Calculated properties

Formula; Case; Theory; Remark; C 1s binding energy shift relative to the C bonded to 2 H, O and C in ethanol vapor [eV]
bare a-HfO2; C atom (bonded to 2 H, O and C) of intact adsorbed EtOH, surface coverage 0.84 nm⁻²; HSE06 ΔSCF on r2SCAN+rVV10 geometries; "not checked against measurements; one small patch, and a learned potential made the glass; at best metastable, as a reacted form is lower"; -0.37